We ran r²SCAN+rVV10 with HSE06 band edges on the Bi2Te3(0001)/AlGaN2(100) [wurtzite (11-20)] heterojunction and found that its VBO (Bi2Te3 − AlGaN2) is 0.91 eV and its CBO (Bi2Te3 − AlGaN2) is -3.39 eV.